First-principles data

B$_3$AlAsSb$_3$ (space group P3m1, No. 156); HSE06; enthalpy of formation: 0.30 eV/atom
SrHfF6 (space group Fm-3m); RPA@r2SCAN; enthalpy of formation: -4.03 eV/atom
cadmium cyanamide (space group R$\bar{3}$m, No. 166); RPA@r2SCAN; enthalpy of formation: 0.11 eV/atom
TaW2Ru2 (space group I4/mmm); GGA-PBEsol; enthalpy of formation: 0.13 eV/atom
La2Ag3Si (space group Pmm2); SevenNet-l3i5 (machine-learned potential); enthalpy of formation: -0.40 eV/atom
SrK2SiS3Se (space group P1); GGA-PBEsol; enthalpy of formation: -1.32 eV/atom
InFe (space group Pm$\bar{3}$m, No. 221); SevenNet-0 (machine-learned potential); enthalpy of formation: 0.34 eV/atom
InGa5Sb6 (space group P3m1); LDA (remark: doubtful: it includes the strain energy of another functional's geometry); enthalpy of formation: -0.08 eV/atom
Ti$_2$Ba$_3$O$_7$ (space group I4/mmm, No. 139); r²SCAN; enthalpy of formation: -3.38 eV/atom
Al3GaSnSb2Te (space group Cm); r2SCAN+rVV10 (remark: doubtful: it includes the strain energy of another functional's geometry); enthalpy of formation: -0.18 eV/atom
TaRhNi2 (space group P4/mmm); HSE06 (remark: doubtful: it includes the strain energy of another functional's geometry); enthalpy of formation: -0.48 eV/atom
AgKCsSb (space group Ama2, No. 40); GGA-PBEsol; enthalpy of formation: -0.36 eV/atom
SrSbAs (space group P3m1, No. 156); HSE06 (remark: doubtful: it includes the strain energy of another functional's geometry); enthalpy of formation: -0.61 eV/atom
dinickel boride (space group P$\bar{6}$2m, No. 189); GGA-PBEsol; enthalpy of formation: -0.29 eV/atom; vs measured: Ni2B (tetragonal, I4/mcm): formation enthalpy = -63.8 kJ/mol (298 K)
ZrCu2Ga (space group P63/mmc); MS0 (remark: doubtful: it includes the strain energy of another functional's geometry); enthalpy of formation: -0.43 eV/atom
ordered RbGaBr$_{2.5}$Cl$_{0.5}$ (space group P1, No. 1); GGA-PBEsol; enthalpy of formation: -1.38 eV/atom
NiMgP (space group I4/mmm, No. 139); HSE06 (remark: doubtful: it includes the strain energy of another functional's geometry); enthalpy of formation: -0.66 eV/atom
AlTaSeCl$_4$ (space group C2, No. 5); LDA; enthalpy of formation: -1.07 eV/atom
La$_3$Sr$_2$BaN$_3$O$_3$ (space group Cm, No. 8); SOGGA11 (remark: doubtful: it includes the strain energy of another functional's geometry); enthalpy of formation: -1.60 eV/atom
MgTiCuZn (space group F-43m); SevenNet-l3i5 (machine-learned potential); enthalpy of formation: -0.11 eV/atom
ordered Ge$_{0.25}$Sn$_{0.75}$ (space group Cmme, No. 67); SOGGA; enthalpy of formation: 0.12 eV/atom
KCsPF$_6$ (space group P3m1, No. 156); HSE06; enthalpy of formation: -2.49 eV/atom
HgCdBeTe$_3$ (space group P3m1, No. 156); r²SCAN; enthalpy of formation: -0.33 eV/atom
GePbSi$_2$C$_3$Sn (space group Cm, No. 8); r2SCAN-L (remark: doubtful: it includes the strain energy of another functional's geometry); enthalpy of formation: 0.60 eV/atom